Simulation summary

- quartz (SiO2) (P3221, no. 154), complex of S incorporated on the O sublattice and B incorporated on the Si sublattice, charge +2, C1 symmetry, local vibrational mode: the 2nd highest of 2, mainly a stretch of O-B: DFT-r2SCAN (remark: its lab check passed, but had no case like this; may lie within the host's longitudinal optical band) wave number within the harmonic approximation 1277 cm-1, harmonic wavenumber ν̃ after ¹¹B → ¹⁰B isotope substitution of the defect boron atom 1287 cm-1
- Si(001)-2×1 with adsorbed H on all spectator sites, band of the Ge-H stretch of GeH bonded to Ge and two Si (one mode per cell) at the reacting site after the step SiH3CH3(g) → SiH2CH3* + H* (at the two atoms of one dimer (bare Ge and bare Ge)), 2.4 nm² cell: rev-vdW-DF2 (remark: the product may have lower forms) wave number (harmonic) 1973 cm-1